Simulation summary

crystal  space group  system  theory  remark  result
the gas-phase dissociation Nb(SiMe3)F4⁺ (rearranged) → NbF4⁺ + SiMe3  -  -  ωB97M-V//ωB97X-D3(BJ)  not checked against measurements  dissociation energy at 0 K 3.34 eV
hexagonal Ru  P63/mmc, hexagonal  random distribution of Sn on the Ru sublattice, defect-to-lattice-site ratio 12.0:100  r2SCAN on PBEsol geometries  -  N(E_F) 0.83 states/(eV atom)
HfO2  Pca21  C on O's site next to interstitial H, charge 0, spin 1/2, on the O site with 3 Hf at a mean 2.10 Å, about C1 symmetry, nucleus: O with 4 Hf at 2.14 to 2.28 Å and 1 H at 2.34 Å, 2.73 Å from the atom with the most spin  HSE06  this charge is never the stable one; the electron may be partly the host's own  p-projected spin magnetization within the atom's PAW sphere 0.015 electrons
hexagonal La2O3  P-3m1  C on O's site, net spin 1 μB at charge +1 and 2 μB at charge 0, in a metastable form at charge 0  HSE06  one charge is never the lowest (negative U); such energies were too low in their lab check  vertical excitation energy from the defect level to the CBM, initial charge state 0 1.97 eV